First-principles data

Crystal	Space group	System	Functional	Result
face-centered cubic iridium	-	-1.5% isotropic strain within the (110) plane	PBEsol	electronic DOS in a window of about ±0.2 eV centered on the Fermi energy 0.870 states/eV per atom; mean magnitude of the group velocity on the Fermi surface 8.155 10⁵ m/s; elastic strain energy 17.34 meV/atom; average in-plane stress (tensile positive) -13.53 GPa
BaAu2Ge	P63/mmc	on the lattice of BaNi2Ge	HSE06	electronic DOS in a window of about ±0.2 eV centered on the Fermi energy 0.347 states/eV per atom